Calculated properties

compound, system, theory, remark, result
"Zr-substituted AlN in the zinc blende structure, 18.8% of cation sites, charge-balanced by empty cation sites (6.25% of cation sites)", "cell and ions relaxed to zero stress, single Al36Zr9N48 SQS cell", r²SCAN, not checked against measurements, energy relative to the wurtzite phase 108.2 meV per formula unit
gas-phase dissociative electron attachment e⁻ + Me2SO2 → CH3SO2⁻ + CH3, parent molecule: dimethyl sulfone, PBE0-D3(BJ)//ωB97X-D3(BJ), not checked against measurements, thermochemical threshold energy at 0 K 0.65 eV
CH3C(C)C adsorbed on Ni(111), -, RPBE//rev-vdW-DF2, the same calculation in rev-vdW-DF2 missed its lab check, formation energy (against CH4(g) and H2(g)) 5.92 eV
polar orthorhombic (Pca21) Hf0.5Zr0.5O2 with Ga on 6.25% of the cation sites and compensating vacancies on 1.56% of the O sites, "(111) film at -1% biaxial strain, one quasi-random Hf15Zr15Ga2O63 cell, single domain, axis 1 the long one and 3 along the polarization as counted from fluorite", r2SCAN+rVV10, -, clamped-ion piezoelectric constant e33 0.58 C/m²; internal-strain part of the piezoelectric constant e33 -2.23 C/m²; clamped-ion elastic constant C33 457 GPa